Simulation summary

Within rev-vdW-DF2, CH₂CH₂OH/Mo(110) with 1.7 preadsorbed C6H5C2H5 per nm² (1.75 nm² cell, PhEt: ethylbenzene) (remark: the search may have missed a lower arrangement of the layer) is found to have a O-H bond length within the adsorbate of 0.98 Å.